{"compound": "elementary step BF(ads) + H(ads) → HF(ads) + B(ads) on Ir(100)", "method": "r²SCAN+rVV10//rev-vdW-DF2", "remark": "not checked against measurements", "reaction energy (each species adsorbed separately) [eV]": 1.79}
{"compound": "reaction CH3OH* → CH3* + OH* on Ru(0001) precovered with 1.3 cod per nm²", "system": "1.59 nm² cell, cod: 1,5-cyclooctadiene", "method": "optB88-vdW//rev-vdW-DF2", "remark": "not checked against measurements", "reaction energy (each species adsorbed separately) [eV]": -0.55}
{"compound": "the reaction H2* → 2 H* on Al-terminated θ-CuAl2(001) precovered with 7.5 I per nm²", "system": "1.46 nm² cell", "method": "rev-vdW-DF2", "remark": "not checked against measurements; the surface itself rearranges; may include a further rebuilding of the surface", "reaction energy (each species adsorbed separately) [eV]": 0.12}
{"compound": "dissociation of adsorbed SiH3N(CH3)2 to adsorbed N(CH3)2 and SiH3 on Si-terminated HfSi(210) (lattice constants b < c < a)", "method": "optB88-vdW//rev-vdW-DF2", "remark": "not checked against measurements", "reaction energy (each species adsorbed separately) [eV]": 0.16}
{"compound": "fluorinated α-Al2O3(0001) with 15.3×10¹⁴ F/cm²", "system": "ligand transfer F* + SnCl4 → Cl* + SnFCl3, which hands Cl to a top Al atom (originally bonded to 3 O and 3 F), lateral cell area of 1.37 nm²", "method": "RPBE//r²SCAN+rVV10", "remark": "not checked against measurements; a surface atom is also pulled from its site", "reaction energy (from the separated reactants to the adsorbed products, before desorption) [eV]": 2.21}
{"compound": "SiCl2OH* → SiCl2* + OH* on Si-terminated Mo5Si3(110)", "method": "rev-vdW-DF2", "remark": "not checked against measurements", "reaction energy (each species adsorbed separately) [eV]": 0.04}
{"compound": "vitreous Si4O5N2", "system": "reaction Si-O + HCl → Si-Cl + H-O of one molecule with one Si-O bond, 3-bond average, typical sites", "method": "r²SCAN on r²SCAN+rVV10 geometries", "remark": "the same calculation in r2SCAN+rVV10 missed its lab check on reaction energies; a learned potential made the glass; many such bonds gave no path; at some sites the attacked bond doesn't fully break", "reaction energy (from the free gas and the empty glass, negative if favourable) [eV]": 1.63}
{"compound": "MgF2(110)", "system": "ligand transfer F* + SiCl4 → Cl* + SiFCl3, which hands Cl to a top Mg atom (originally bonded to 5 F), 1.58 nm² cell", "method": "RPBE//r²SCAN+rVV10", "remark": "not checked against measurements; the ligand ends on another atom", "reaction energy (from the most strongly bound state found to the separated products) [eV]": 0.01}
{"compound": "vitreous La2Si2O7", "system": "reaction Si-O + NH3 → Si-NH2 + H-O of one molecule with one Si-O bond, single site picked for low TS energy, d(Si–O) = 1.62 Å, attacked Si coordination 4 O, leaving O coordination 1 Si + 2 La, angles to the bond at that O = 85°, 125°", "method": "r²SCAN+rVV10", "remark": "this method missed its lab check on reaction energies; a learned potential made the glass; other bonds change too; the search is unsure in glasses with a metal", "reaction energy (from the free gas and the empty glass, negative if favourable) [eV]": -0.15}
{"compound": "Ge(111) with one F on each top Ge atom", "system": "etch step (*Ge)GeF3 + F(g) → *Ge• + GeF4(g) (F• breaking the last Ge-Ge back bond; once the site has reacted with 2 F2), lateral cell area of 1.25 nm²", "method": "HSE06-D3(BJ)//r²SCAN+rVV10", "remark": "not checked against measurements; an adsorbed atom starts beneath the surface", "reaction energy (from the separated reactants to the separated products) [eV]": -3.12}
{"compound": "hydroxylated bixbyite Y2O3(111), with 3.1 bridging OH per nm²", "system": "etch step HBr(g) → Br (on 1 Y) + H (on 1 O) (HBr splitting its H-Br bond, starting over Y and O), lateral cell area of 1.94 nm²", "method": "ωB97M-V//r²SCAN+rVV10", "remark": "not checked against measurements", "reaction energy (from the separated reactants to the product) [eV]": -2.44}
{"compound": "surface reaction H2O_ads → OH_ads + H_ads on Mo(321) with 7.2 × 10¹⁴ cm⁻² of preadsorbed Br", "system": "simulation cell of 1.11 nm² in the surface plane", "method": "RPBE//rev-vdW-DF2", "remark": "not checked against measurements", "reaction energy (each species adsorbed separately) [eV]": -1.01}